DFT results

Crystal; Space group; System; Method; Remark; Result
monoclinic HfO2; P21/c; Sr on Hf's site next to Ti on Hf's site, charge -1, spin 1/2, about C1 symmetry, nucleus: Ti with 6 O at 1.84 to 2.17 Å, part of the defect, 2.85 Å from the atom with the most spin; DFT-HSE06; "transition-metal guests' couplings missed their lab check; this charge is never the stable one"; "principal value of A(⁴⁷Ti) with the smallest magnitude 1.89 MHz; intermediate-magnitude principal value of the ⁴⁷Ti hyperfine tensor 2.28 MHz; largest-magnitude principal value of the ⁴⁷Ti hyperfine tensor 2.45 MHz; core correction A_1c to the isotropic ⁴⁷Ti HFCC -0.94 MHz"
hydroxylated α-cristobalite SiO₂(101) (single silanols, 4.9 OH/nm²); -; "O atom (in C9H21O3Ti; bonded to C and Ti; one of 3 alike) of the adsorbed product of the step O-SiMe3* + Ti(OiPr)4 → O-Ti(OiPr)3* + SiMe3(OiPr) (earlier: SiMe3(NMe2) binds at O-H and loses NMe2 as HNMe2), surface coverage 0.61 nm⁻²"; PBEsol ΔSCF on r2SCAN+rVV10 geometries; "its lab check passed, but had no case like this; the product may have lower forms"; "O 1s core ionization energy (relative to the vacuum level of the surface with no adsorbate, calibrated using one experimental peak) 537.18 eV; O 1s CLS relative to the substrate component -0.76 eV"
amorphous Ga2O3; -; Ga atom (bonded to 5 O at 1.78 to 2.31 Å), defect-free, quenched sample 5; DFT-r2SCAN; "such values missed their lab check; a learned potential made the glass"; "⁷¹Ga NMR quadrupolar coupling parameter C_Q -27.8 MHz; asymmetry parameter η of the electric field gradient tensor 0.85"
one Nb atom adsorbed on θ-TaN(0001) with NH occupying every site of the next N layer; -; no reaction with the surface; RPBE; "the same calculation in r2SCAN+rVV10 missed its lab check; rests on an intact structure that is metastable against reacting with the surface; an idealized termination"; atomic binding energy to the surface, referenced to the atom in vacuum (positive if bound) 4.41 eV
wurtzite GaN with 4.17% Sr and 4.17% Sn on the cation sublattice; -; zero stress, one Ga₄₄Sr₂Sn₂N₄₈ SQS supercell, coherent switching path through the planar layered-hexagonal structure; HSE06 on r2SCAN+rVV10 geometries; -; calculated VBM–CBM gap (at the transition state) 2.37 eV
Zr₂Al₂O₇ (amorphous); -; one triplet O2 molecule, at one cell's bottleneck, in a ring of 3 Al, 3 Zr and 6 O atoms, centred 0.66 Å from the nearest atom of the undisturbed glass, closest contact O to Zr 2.18 Å; PBE0-D3(BJ) on r2SCAN+rVV10 geometries; "not checked against measurements; a learned potential made the glass; bonds of the glass change; the search can miss sites where the gas takes an electron or reacts; for the intact gas, which may also react with the glass"; "E_TS − E_gas for permeation (TS: highest point of the easiest path through the glass, gas: free-gas reference state) 3.34 eV; diffusion energy barrier ΔE_diff (top of the easiest pathway through the glass, with the lowest-energy site as zero) 2.24 eV"
dissociation of adsorbed Ta(CH₃)₃Cl₂ into adsorbed Ta(CH₃)₂Cl₂ and CH₃ on Si-terminated TaSi₂(101̄2) with 17.7 preadsorbed Ta atoms per nm²; -; slab cell with a surface area of 1.53 nm²; r2SCAN+rVV10//rev-vdW-DF2; "the same calculation in rev-vdW-DF2 missed its lab check on clean surfaces' barriers; the layer has a lower arrangement that the search missed; the surface itself rearranges; the saddle is mainly another motion than the bond's breaking"; "TS energy vs. gas-phase reactant -5.39 eV; ΔE_TS relative to the clean surface (gas-phase reference for both) -4.45 eV"
interstitial hydrogen in amorphous gallium zinc oxide (Ga:Zn = 1:1); -; 162-atom model no. 7; DD-PBE0 + transition-state theory with r2SCAN prefactors; "a learned potential made the glass; the activation energy is too high, to judge by measurements"; "E_a from an Arrhenius fit of the defect diffusivity over 100–400 °C, charge state +1 1.14 eV; log10 of the diffusion prefactor in cm²/s (charge +1, 100 to 400 °C) -2.1"
hydroxylated α-Al₂O₃(0001) slab carrying 15.3 bridging OH groups per square nanometer of surface; -; "Al atom (in C4H10AlO4; bonded to O and C, and to 3 O of the surface) of the adsorbed product of the step O-AlMe(OiPr)* + O3 → O-AlMe(OCMe2-OOOH)* (earlier: AlMe2(OiPr) monomer binds at O-H and loses Me as CH4), surface coverage 0.73 nm⁻²"; PBEsol ΔSCF on r2SCAN+rVV10 geometries; "its lab check passed, but had no case like this; its calibration, in a metal, may not carry over; the product may have lower forms"; Al 2p3/2 core ionization energy (relative to the vacuum level of the surface with no adsorbate, calibrated using one experimental peak) 77.47 eV
germanium vacancy close to the Ge(001)/HfO₂ interface; -; interface 1 (upper (001) face of Ge, against HfO₂), 7.5 Å into the Ge, site coordinated by 4 Ge, E_F at VBM of Ge, Ge reference; DFT-HSE06; "one site in one model; not converged with the cell's size; an unsure charge correction; not checked against measurements"; defect formation energy in charge state -4 5.10 eV
tetragonal MoSi₂; I4/mmm; interstitial sulfur atom (Sᵢ), preferred site, S with 3 Si and 3 Mo as neighbors, host Si displaced from regular lattice positions; DFT-r2SCAN; rough, from a coarse k-mesh; trace of the relaxation volume tensor 19.1 Å³
Ag diffusion along the fcc-Cu (001) Σ5 twist grain boundary; -; -; DFT-PBEsol; the same calculation in r2SCAN missed its lab check; E_seg relative to the most stable bulk Cu site (negative = bound) -0.51 eV
inward diffusive transport of F at the mixed Co–Si termination of CoSi₂(110); -; most weakly bound F adatom at a coverage of 9.9 atoms/nm² (8 per cell), the rest remaining adsorbed, from its most stable surface site to its most stable subsurface site within 2.15 Å of the surface; RPBE + harmonic transition-state theory on rescaled rev-vdW-DF2 geometries and vibrations; "not checked against measurements; the shallow and deep sites lie at nearly one depth; the layer reconstructs the surface, and other reconstructions may be lower; metastable, as a structure with a displaced host atom lies lower; the saddle leads to a state with another adatom moved"; "log₁₀ rate constant (s⁻¹) at 200 °C -24.2; log₁₀ rate constant (s⁻¹) at 300 °C -17.9; log₁₀ rate constant (s⁻¹) at 400 °C -13.4"
bare Al(111); -; reaction TiCl4 → TiCl3* + Cl* (dissociative adsorption), 1.10 nm² cell; rev-vdW-DF2//r2SCAN+rVV10; not checked against measurements; E_rxn (product vs. separated reactants) -1.04 eV
indium zinc oxide (amorphous, 2 In per 1 Zn); -; "O atom (neighbours In at 2.07 Å (which has 6 O), In at 2.17 Å (6 O), In at 2.18 Å (5 O), In at 2.30 Å (5 O); 3.93 Å from the defect) at an O vacancy holding one H (charge -1; as H on metal; the missing O was bonded to 4 In; nearest metals In at 2.0 Å, In at 2.2 Å, In at 2.3 Å, In at 2.6 Å and Zn at 3.5 Å)"; HSE06 ΔSCF on r2SCAN geometries; "not checked against measurements; a learned potential made the glass; it may ionize in a larger cell; metals trap two of the electrons, and in HSE06 such forms are almost never as stable as charge +1; without the cell's charged background, about 0.2 eV higher per unit of positive charge"; E_B(O 1s) − ⟨E_B(O 1s, defect-free film)⟩ -0.03 eV
MgO; -; complex formed by gallium replacing magnesium and gallium replacing magnesium (GaMg–GaMg), charge +1, spin 1/2, about C2v symmetry, nucleus: Mg with 6 O at 2.05 to 2.13 Å, 4.32 Å from the atom with the most spin, mean of 2 alike; DD-PBE0 on HSE06 geometries; this charge is never the stable one; "magnesium-25 quadrupole coupling constant eQV_zz/h -3.22 MHz; N↑ − N↓ in the atom's Voronoi cell 0.008 electrons"
[VO₂(C₂H₄O₂)₂(H₂O)₂]⁺ in aqueous solution; -; "distorted octahedral, singlet, ligand bound by 2 carboxyl O, protonated at carboxyl O ×2; ligand, in any protonation state: acetate"; ωB97M-V/SMD//B3LYP-D4 with no outer waters; -; "net atomic charge of vanadium from intrinsic atomic orbitals 1.41 e; mean intrinsic atomic orbital charge per acetate ligand 0.09 e; ⟨q_IAO⟩ of the H₂O ligands 0.23 e; average net charge per oxo ligand from IAO population analysis -0.53 e; charge of the most positive hydrogen atom in the intrinsic atomic orbital basis 0.456 e"
amorphous InGaZnO_x (In/Ga/Zn molar ratio 2/1/3); -; "O atom (bonded to 1 In and 3 Zn; 3.65 Å from the defect) at interstitial H (charge -1; as a hydroxyl; nearest metals Zn at 2.1 Å, Zn at 2.3 Å, Zn at 2.4 Å, In at 2.5 Å and In at 2.7 Å)"; LAK on r2SCAN geometries; "such values missed their lab check; a learned potential made the glass; the structure isn't a minimum in HSE06; metals trap two of the electrons, and in HSE06 such forms are almost never as stable as charge +1; includes a lasting rearrangement of the glass"; ¹⁷O C_Q -1.94 MHz
cubic PtAl₂; Fm3̄m; yttrium replacing aluminum (YAl); RPBE on r2SCAN geometries; "not checked against measurements; may not be converged with the cell's size"; defect formation energy of dissolved Y, chemical potentials fixed by bulk Y and bulk Al 0.49 eV
AlN; -; complex formed by carbon replacing nitrogen and hafnium replacing aluminum (CN–HfAl), energetically preferred configuration in each charge state; DFT-r2SCAN; not checked against measurements; "algebraically smallest eigenvalue of P_ij, the elastic dipole tensor, in the -1 charge state with E_F at the valence-band edge (positive if the crystal expands) 8.0 eV; middle eigenvalue of the elastic dipole tensor, charge state -1, E_F at the valence band maximum (positive for lattice expansion) 22.7 eV; largest principal elastic dipole component, q = -1, Fermi level referenced to and set at the VBM (positive sign for lattice dilation) 23.8 eV"
baddeleyite (ZrO₂); -; complex formed by chlorine replacing oxygen and niobium replacing zirconium (ClO–NbZr), charge 0, spin 1, on the O site with 3 Zr at a mean 2.09 Å, about C1 symmetry, nucleus: Nb with 6 O at 2.11 to 2.24 Å and 1 Cl at 2.36 Å, part of the defect and with the most spin; DD-PBE0 on HSE06 geometries; -; N↑ − N↓ in the atom's Voronoi cell 1.415 electrons
reaction Ru(PhEt)(chd)* → Ru(cyclo[CH2CHCHCHCHCH])(PhEt)* + H* on Ru(10-15) precovered with 11.8 H per nm²; -; 1.69 nm² cell, PhEt: ethylbenzene, chd: 1,3-cyclohexadiene; r2SCAN+rVV10//rev-vdW-DF2; "the same calculation in rev-vdW-DF2 missed its lab check on clean surfaces' barriers; an adsorbate's ring lies on the surface, and has nearly left its metal; the barrier may be too low, as DFT didn't follow the whole path"; barrier height from the adsorbed reactant to the transition state 0.41 eV
the first transition state in the aqueous oxidation of the Ga-P bond of Ga(OH)2(H2O)-PH2 (a cluster model of GaP) by H2O2; -; "1 further explicit water, etchant at 1 mol/L, multistep oxidation; at this point: Ga-O forms"; ωB97M-V/SMD//B3LYP-D4; -; "Wiberg bond order (WBO) of the gallium–phosphorus bond to the leaving group 0.93; central Ga atomic charge (IAO) 1.09 e; net atomic charge of the leaving P from IAO population analysis -0.23 e; Ga-O WBO (bond being formed) 0.07"
amorphous In-Ga oxide (In:Ga = 2:1); -; "O atom (bonded to 3 In and 1 Ga; 2.60 Å from the defect) at an O vacancy holding two H (charge +2; as one H on metal and a hydroxyl; the missing O was bonded to 2 In and 2 Ga; nearest metals Ga at 1.9 Å, In at 2.2 Å, In at 2.3 Å, Ga at 3.3 Å and Ga at 3.5 Å)"; DFT-r2SCAN; "not checked against measurements; a learned potential made the glass; without the cell's charged background, about 0.2 eV higher per unit of positive charge; with the core hole its sign may differ"; "initial-state O 1s core-level binding energy shift relative to the O average in the defect-free film 0.80 eV; ΔE_B(O 1s, initial state) with respect to the same site in the defect-free cell 0.69 eV"